compound & case & theory & remark & ionization potential [eV] \\
\hline
Sn3S4Se2 & sheet, +1.5% biaxial strain in its plane & PBEsol+D3 & - & 6.3 \\
indium(III) chloride & atomically thin sheet & HSEsol & - & 9.2 \\
thallous oxide & atomically thin sheet & r2SCAN+rVV10 & - & 5.1 \\
magnesium dichloride & atomically thin sheet, under an in-plane biaxial strain of +1% & DFT (PBEsol) & - & 8.3 \\
cadmium(II) fluoride & atomically thin sheet & HSE06@PBE & - & 10.3 \\
SnS2 & sheet, +1% biaxial strain in its plane & DFT-LDA & - & 7.0 \\
arsenic selenide & atomically thin sheet & r2SCAN meta-GGA & - & 5.2 \\
Mo$_2$S$_2$SeTe & atomically thin sheet & DFT-LDA & doubtful & 5.7 \\